compound & system & theory & remark & reverse Ea relative to isolated adsorbed products [eV] \\
\hline
N2* → 2 N* on O-precovered Mo(110) (10.7 O/nm²) & 1.12 nm² surface supercell & rev-vdW-DF2 & this method missed its lab check on clean surfaces' barriers; the layer rearranges into a higher form than its reference, and a lower one may exist; the layer has a lower arrangement that the search missed; the barrier may be far too high, as the path may not begin at the reactant's lowest pose & 3.69 \\